Bi3O3S in R-3; r²SCAN; average net Bader charge per Bi atom: 1.58 e; average net Bader charge per O atom: -1.22 e; average net Bader charge per S atom: -1.07 e
Zr5Co4Ru in P4/mmm; r²SCAN; average net Bader charge per Zr atom: 1.39 e; average net Bader charge per Co atom: -1.33 e; average net Bader charge per Ru atom: -1.63 e
NiPd5Se8 in F-43m; r²SCAN; average net Bader charge per Ni atom: 0.40 e; average net Bader charge per Pd atom: 0.27 e; average net Bader charge per Se atom: -0.22 e
TlRh(SO4)2 in C2/m; r²SCAN; average net Bader charge per Tl atom: 0.90 e; average net Bader charge per Rh atom: 1.58 e; average net Bader charge per S atom: 4.05 e; average net Bader charge per O atom: -1.32 e
LaHfB4 in P6/mmm; r²SCAN; average net Bader charge per La atom: 1.10 e; average net Bader charge per Hf atom: 1.83 e; average net Bader charge per B atom: -0.73 e
K3Pu2O5F2 in P-1; r2SCAN+U; average net Bader charge per K atom: 0.87 e; average net Bader charge per Pu atom: 2.55 e; average net Bader charge per O atom: -1.21 e; average net Bader charge per F atom: -0.82 e
Nb2Cr4Al3C3 in C2/c; r²SCAN; average net Bader charge per Nb atom: 1.27 e; average net Bader charge per Cr atom: 0.46 e; average net Bader charge per Al atom: 0.17 e; average net Bader charge per C atom: -1.63 e
RbPaI2Br8 in P-1; r2SCAN+rVV10; average net Bader charge per Rb atom: 0.86 e; average net Bader charge per Pa atom: 2.42 e; average net Bader charge per I atom: 0.18 e; average net Bader charge per Br atom: -0.45 e
KLiBeH4 in P21/m; r²SCAN; average net Bader charge per K atom: 0.82 e; average net Bader charge per Li atom: 0.90 e; average net Bader charge per Be atom: 1.61 e; average net Bader charge per H atom: -0.83 e
Nd2Co3Al9 in Cmcm; r²SCAN; average net Bader charge per Nd atom: 1.19 e; average net Bader charge per Co atom: -3.05 e; average net Bader charge per Al atom: 0.75 e
Cu3Ag in P2_1/m; r²SCAN; average net Bader charge per Cu atom: 0.05 e; average net Bader charge per Ag atom: -0.15 e
MgPdTi6S12 in C2/m; r²SCAN; average net Bader charge per Mg atom: 1.71 e; average net Bader charge per Pd atom: 0.35 e; average net Bader charge per Ti atom: 1.79 e; average net Bader charge per S atom: -1.07 e